crystal  space group  case  functional  remark  result
MnFe6Ga  P-6m2  Al substituting for Fe (site 2 of 2), 1 in 18  PBEsol  doubtful  density of states within about 0.4 eV of the Fermi level 1.012 states/eV per atom; spin polarisation near the Fermi level -6.77 %; net spin moment of the cell 15.52 μB; largest spin moment on one atom 2.489 μB
MgZrPd  P31m  neutral Pd vacancy (9-fold site), 27-atom cell  HSE06  doubtful: the average over energy may be far from the value at the Fermi level itself, and can even change the other way  density of states within about 0.4 eV of the Fermi level 0.646 states/eV per atom
GaAlSc$_{6}$O$_{2}$  Fmmm  -  WC  -  density of states within about 0.4 eV of the Fermi level 0.592 states/eV per atom
ZnCoZr  P31m  Ru replacing Co (Ru$_{Co}$) (9-fold site), 1 out of 9  BEEF-vdW  -  density of states within about 0.4 eV of the Fermi level 0.850 states/eV per atom
ZrMo3S7Cl  P1  middle pair  r2SCAN-L  -  density of states within about 0.4 eV of the Fermi level 0.183 states/eV per atom
φ-In$_{2}$Ag  I4/mcm  Al replacing In (Al$_{In}$), doped with 25% aluminum  LDA  -  density of states within about 0.4 eV of the Fermi level 0.383 states/eV per atom
6H-FeBaO$_{3}$  -  -  HSE06  -  density of states within about 0.4 eV of the Fermi level 0.147 states/eV per atom; spin polarisation near the Fermi level 99.95 %; largest spin moment on one atom 4.000 μB
ZnAg$_{4}$La  F$\bar{4}$3m  Zr replacing La (Zr$_{La}$), 1 out of 4  LDA  -  density of states within about 0.4 eV of the Fermi level 0.469 states/eV per atom
PbO2  Pnma  Cd substituting for Pb, 6.25% Cd  OFR2  -  density of states within about 0.4 eV of the Fermi level 0.708 states/eV per atom
NiRu$_{2}$Nb  P4/mmm  Ti replacing Nb (Ti$_{Nb}$), 1 out of 8  HSE06  -  density of states within about 0.4 eV of the Fermi level 0.587 states/eV per atom
GaAg$_{2}$SrGe  I4mm  -  r2SCAN  -  density of states within about 0.4 eV of the Fermi level 0.379 states/eV per atom
AgSrBa$_{2}$  Pnma  -  vdW-DF-cx  -  density of states within about 0.4 eV of the Fermi level 1.011 states/eV per atom
Ta$_{5}$C$_{2}$N$_{3}$  Cm  Zr replacing Ta (Zr$_{Ta}$) (site 5 of 5), 1 out of 15  HSEsol+SOC  -  density of states within about 0.4 eV of the Fermi level 0.379 states/eV per atom
L21 AlRh$_{2}$Mn  -  -  r2SCAN  -  density of states within about 0.4 eV of the Fermi level 0.563 states/eV per atom; spin polarisation near the Fermi level 57.84 %; largest spin moment on one atom 3.834 μB
GaY$_{2}$Si$_{2}$  P4/mbm  neutral Si antisite on the Ga site (Si$_{Ga}$), 30 atoms per supercell  HSEsol  -  density of states within about 0.4 eV of the Fermi level 0.306 states/eV per atom
Ca2PdZn3Al4  P-4m2  -  HSE06  -  density of states within about 0.4 eV of the Fermi level 0.390 states/eV per atom